| Crystal | Symmetry | Method | Result |
|---|---|---|---|
| ThRh2Ge2 | I4/mmm | DFT-r2SCAN | mean Bader basin volume (Th) 21.8 Å³; mean Bader basin volume (Rh) 18.1 Å³; mean Bader basin volume (Ge) 16.2 Å³ |
| LaYPSe | R3m | r²SCAN+rVV10 | mean Bader basin volume (La) 22.5 Å³; mean Bader basin volume (Y) 15.7 Å³; mean Bader basin volume (P) 31.0 Å³; mean Bader basin volume (Se) 32.6 Å³ |
| Sc5RuZn4 | P4/mmm | DFT-r2SCAN | mean Bader basin volume (Sc) 11.8 Å³; mean Bader basin volume (Ru) 25.2 Å³; mean Bader basin volume (Zn) 24.1 Å³ |
| Y2AuSn | P21/m | DFT-r2SCAN | mean Bader basin volume (Y) 17.1 Å³; mean Bader basin volume (Au) 33.5 Å³; mean Bader basin volume (Sn) 36.4 Å³ |
| LaAg6Zn2 | P4/mmm | DFT-r2SCAN | mean Bader basin volume (La) 23.6 Å³; mean Bader basin volume (Ag) 19.1 Å³; mean Bader basin volume (Zn) 17.4 Å³ |
| EuZn2Si2 | I4/mmm | DFT-r2SCAN | mean Bader basin volume (Eu) 19.2 Å³; mean Bader basin volume (Zn) 15.2 Å³; mean Bader basin volume (Si) 20.6 Å³ |
| La2(C3H2O6)3·6H2O | R32 | r²SCAN+rVV10 | mean Bader basin volume (La) 17.3 Å³; mean Bader basin volume (H) 1.7 Å³; mean Bader basin volume (C) 4.7 Å³; mean Bader basin volume (O) 16.3 Å³ |
| HfNbPd | P4/nmm | DFT-r2SCAN | mean Bader basin volume (Hf) 14.8 Å³; mean Bader basin volume (Nb) 19.6 Å³; mean Bader basin volume (Pd) 19.9 Å³ |
| SrNi2Cu3 | Cmcm | DFT-r2SCAN | mean Bader basin volume (Sr) 18.8 Å³; mean Bader basin volume (Ni) 14.6 Å³; mean Bader basin volume (Cu) 15.5 Å³ |
| SrAu2InGa | P4/nmm | DFT-r2SCAN | mean Bader basin volume (Sr) 20.0 Å³; mean Bader basin volume (Au) 28.4 Å³; mean Bader basin volume (In) 22.1 Å³; mean Bader basin volume (Ga) 17.8 Å³ |
| Sr2Pd2Au | Immm | DFT-r2SCAN | mean Bader basin volume (Sr) 19.4 Å³; mean Bader basin volume (Pd) 25.9 Å³; mean Bader basin volume (Au) 29.7 Å³ |
| LaCuTeS | R-3m | r²SCAN+rVV10 | mean Bader basin volume (La) 21.5 Å³; mean Bader basin volume (Cu) 16.6 Å³; mean Bader basin volume (Te) 35.6 Å³; mean Bader basin volume (S) 28.6 Å³ |
| LaIrO3 | Pnma | DFT-r2SCAN | mean Bader basin volume (La) 17.0 Å³; mean Bader basin volume (Ir) 13.3 Å³; mean Bader basin volume (O) 11.1 Å³ |
| TaV2MoO6 | R3 | r²SCAN+U | mean Bader basin volume (Ta) 9.2 Å³; mean Bader basin volume (V) 9.4 Å³; mean Bader basin volume (Mo) 12.3 Å³; mean Bader basin volume (O) 12.1 Å³ |
| (NH4)2HgCl4·H2O | Pbam | r²SCAN+rVV10 | mean Bader basin volume (N) 14.4 Å³; mean Bader basin volume (H) 2.6 Å³; mean Bader basin volume (Hg) 22.2 Å³; mean Bader basin volume (O) 17.7 Å³; mean Bader basin volume (Cl) 31.1 Å³ |
| Y2AcIn3Te6 | C2/m | r²SCAN+rVV10 | mean Bader basin volume (Y) 16.9 Å³; mean Bader basin volume (In) 30.4 Å³; mean Bader basin volume (Ac) 27.1 Å³; mean Bader basin volume (Te) 45.0 Å³ |